{"formula": "amorphous gallium-zinc oxide (1:2 Ga:Zn)", "case": "Ga atom (bonded to 4 O at 1.83 to 1.88 Å) (the lower in coupling of 2 such), undefected host, quenched structure no. 6", "xc": "HSE06 on r²SCAN geometries", "remark": "such values missed their lab check; a learned potential made the glass", "quadrupole coupling C_Q of ⁷¹Ga [MHz]": -13.2}
{"formula": "amorphous Ga₂O₃", "case": "Ga atom (bonded to 5 O at 1.82 to 2.15 Å), undefected host, quenched structure no. 6", "xc": "HSE06 on r²SCAN geometries", "remark": "such values missed their lab check; a learned potential made the glass", "quadrupole coupling C_Q of ⁷¹Ga [MHz]": -22.2}
{"formula": "amorphous In-Ga-Zn oxide (In:Ga:Zn = 1:2:1)", "case": "Ga atom (bonded to 5 O; 3.39 Å from the defect) at an O vacancy holding one H (charge -1; as H on metal; the missing O was bonded to 1 In and 2 Ga; nearest metals Ga at 1.7 Å, Ga at 2.1 Å, Ga at 2.5 Å, In at 3.2 Å and In at 3.4 Å)", "xc": "DFT (r2SCAN)", "remark": "such values missed their lab check; a learned potential made the glass; metals trap two of the electrons, and in HSE06 such forms are almost never as stable as charge +1; includes a lasting rearrangement of the glass", "quadrupole coupling C_Q of ⁷¹Ga [MHz]": -16.9, "field-gradient asymmetry η": 0.58}
{"formula": "underdense amorphous InGaZnO₄ of density 4.75 g/cm³", "case": "Ga atom (bonded to 4 O; 3.60 Å from the defect) at an O vacancy holding two H (charge 0; as two H on metals; the missing O was bonded to 2 In, 1 Ga and 1 Zn; nearest metals In at 2.0 Å, Ga at 2.3 Å, Zn at 2.6 Å, In at 2.6 Å and Zn at 3.5 Å)", "xc": "LAK on r²SCAN geometries", "remark": "such values missed their lab check; a learned potential made the glass; includes a lasting rearrangement of the glass", "quadrupole coupling C_Q of ⁷¹Ga [MHz]": -17.8}